ordinary Si-Si bond with 2 additional fluorine atoms close to the interface between SiO$_{2}$ and Si$_{0.5}$Ge$_{0.5}$(001) coherently strained to Si, depth in Si$_{0.5}$Ge$_{0.5}$ = 1.6 Å, relative to interface 1 by TASK (remark: one site in one model; shallow levels aren't counted; its depth differs with its charge) → thermodynamically stable charge state for all Fermi levels in the Si$_{0.5}$Ge$_{0.5}$ gap 0.00 e